triclinic Ga7 In1 O12 (P1̄); r²SCAN + SOC; valence-band spin splitting Δv: 0.00 meV; valence-band spin-splitting coefficient α: 0.00 eV Å; conduction-band spin splitting Δc: 0.00 meV; CB spin-splitting coefficient α: 0.00 eV Å
hexagonal Al3 Sn2 Y3 Zn1 (P6̄2m); r²SCAN; CIELAB lightness L*: 80; colour parameter a*: -1; color parameter b*: 1; C*ab: 1
tetragonal Mn1 Pd1 Si2 Y1 (I4̄m2); r²SCAN; DOS at the Fermi level: 0.31 per eV per atom
orthorhombic Ag2 K2 Sn1 Te4 (Fmm2); r²SCAN+rVV10; K-site Vzz: 1.35 ×10²¹ V/m²; (Vxx − Vyy)/Vzz at the K site: 0.30; absolute value of the nuclear quadrupole coupling constant of potassium: 1.96 MHz; highest nuclear quadrupole resonance frequency of potassium: 0.998 MHz; Ag-site Vzz: -3.44 ×10²¹ V/m²; (Vxx − Vyy)/Vzz at the Ag site: 0.09
trigonal Al2 C2 Hf3 Nb1 (P3m1); r²SCAN; mean atoms-in-molecules (AIM) basin volume for Hf: 14.0 Å³; mean atoms-in-molecules (AIM) basin volume for Nb: 15.4 Å³; mean atoms-in-molecules (AIM) basin volume for Al: 22.3 Å³; mean atoms-in-molecules (AIM) basin volume for C: 12.9 Å³
CaRhSn (Pnma); r²SCAN; total DOS at the Fermi energy calculated with SOC: 0.58 per eV per atom
monoclinic Ni1 P1 Pt1 (P2₁/m); r²SCAN; E_f: -0.44 eV atom⁻¹
triclinic C₁₈H₂₈F₆O₆Zn (P1̄); r²SCAN+rVV10; energy above hull (E_hull): 205 meV/atom; cohesive energy (E_coh): 4.43 eV atom⁻¹; mass per unit volume: 1.65 g/cm3
tetragonal Au4 Ge3 In1 Sr2 (P4̄m2); r²SCAN; absorptive part of the interband relative permittivity at 3 eV: 11; absorptive part of the interband relative permittivity at 5 eV: 6.2
hexagonal Ga3 Pt1 Rh2 Sc3 (P6̄2m); r²SCAN; Ga 4s electron count per atom (filled states): 1.2; DOS-weighted average of E − EF over occupied Ga 4s states: -6.78 eV; Ga 4p electron count per atom (filled states): 2.3; DOS-weighted average of E − EF over occupied Ga 4p states: -3.06 eV
KNaMnSe3 (P-1); r²SCAN+rVV10; μ0M: 0.23 T; DOS spin polarization at EF: 100 %
rhombohedral Cr1 O13 Pb4 Sb3 (R3m); r²SCAN+U; energy above hull (E_hull): 0.0 meV/atom; mass per unit volume: 8.38 g/cm3; spin-orbit-corrected formation energy per atom: -1.636 eV atom⁻¹
hexagonal B1 Pd1 Pt3 Sr1 (P6/mmm); r²SCAN; CIELAB lightness L*: 80; colour parameter a*: -2; color parameter b*: 5; C*ab: 5
orthorhombic Co1 Gd1 Ge1 (Pnma); r²SCAN; Ge 4s electron count per atom (filled states): 1.4; DOS-weighted average of E − EF over occupied Ge 4s states: -8.95 eV; Ge 4p electron count per atom (filled states): 3.1; DOS-weighted average of E − EF over occupied Ge 4p states: -2.81 eV
tetragonal Al1 Bi1 Cl4 Te1 (I4̄); r²SCAN+rVV10; average partial charge on bismuth by Bader partitioning: 1.06 e; average partial charge on aluminum by Bader partitioning: 2.46 e; average partial charge on tellurium by Bader partitioning: -0.28 e; average partial charge on chlorine by Bader partitioning: -0.81 e
cubic Co1 Cr2 Se4 (Fd3̄m); HSE; calculated lowest direct bandgap: 1.63 eV
monoclinic Cu2 Ni1 O2 (C2/c); r²SCAN+U; stiffness matrix element C44: 32.9 GPa; stiffness matrix element C55: 44.1 GPa; stiffness matrix element C66: 11.2 GPa; stiffness matrix element C15: 19.8 GPa; stiffness matrix element C25: 11.4 GPa; stiffness matrix element C35: 9.0 GPa
monoclinic Ag1 O4 Sr1 V1 (P2₁/m); r²SCAN shifted to the HSE06 gap; real part of the refractive index at 589 nm with the electric field 50° off the a axis: 2.02; n (E ∥ b, λ = 589 nm): 2.03; RI at 589 nm (26° from the c axis): 2.09
tetragonal Ga1 Ge1 Ir4 Zn2 (P4/mmm); r²SCAN; absorptive part of the interband relative permittivity at 0.5 eV: 12; absorptive part of the interband relative permittivity at 0.75 eV: 15; absorptive part of the interband relative permittivity at 1 eV: 17; absorptive part of the interband relative permittivity at 1.25 eV: 19; absorptive part of the interband relative permittivity at 1.5 eV: 19; absorptive part of the interband relative permittivity at 2 eV: 17
tetragonal lanthanum antimonide (P4/mmm); r²SCAN+rVV10; absorption cross section per unit volume of a small sphere in water from 400 to 700 nm: 11 μm²/μm³; absorption cross section per unit volume of a small sphere in water from 700 to 1350 nm: 3.4 μm²/μm³
orthorhombic Ca1 Cu10 Mg1 (Pmmm); r²SCAN; absorptive part of the interband relative permittivity at 0.5 eV: 99; absorptive part of the interband relative permittivity at 0.75 eV: 33; absorptive part of the interband relative permittivity at 1 eV: 25; absorptive part of the interband relative permittivity at 1.25 eV: 27; absorptive part of the interband relative permittivity at 1.5 eV: 15; absorptive part of the interband relative permittivity at 2 eV: 9.6
FrFe2Se3 (Cmcm); r²SCAN+rVV10; effective mass of electrons: 5.00 mₑ
(H3O)In(HPO3)2 (P63mc); r²SCAN+rVV10; effective mass of electrons in the (001) plane: 0.52 mₑ; me*[001]: 1.4 mₑ
tetragonal Al2 In1 Pd9 (P4/mmm); r²SCAN; optical reflectivity R at 450 nm: 61 %; optical reflectivity R at 550 nm: 66 %; optical reflectivity R at 633 nm: 63 %; optical reflectivity R at 650 nm: 62 %